Calculated properties

Mo12IrNiAl2 intermetallic (Pmm2), neutral Al-site vacancy (V_Al) (site 1 of 2), simulation box of 32 atoms
functional: HISS
remark: doubtful: the average over energy may be far from the value at the Fermi level itself, and can even change the other way
density of states within about 0.4 eV of the Fermi energy: 0.628 states/eV per atom

La2Pd4BiSb3 (lanthanum palladium bismuth antimonide) (P-4m2), neutral antisite Pd on the Sb sublattice (Pd_Sb) (5-fold site), simulation box of 30 atoms
functional: r2SCAN+D3(BJ)-ATM
density of states within about 0.4 eV of the Fermi energy: 0.455 states/eV per atom